First-principles data

amorphous In₀.₆₉Ge₀.₂₆Sn₀.₀₅O₁.₆₅₅ by r²SCAN with HSE06's shift (remark: a learned potential made the glass) -> real part of the refractive index at 633 nm 2.020
amorphous Zn45Ge26In18Ga11 oxide by r²SCAN with HSE06's shift (remark: a learned potential made the glass) -> real part of the refractive index at 633 nm 1.951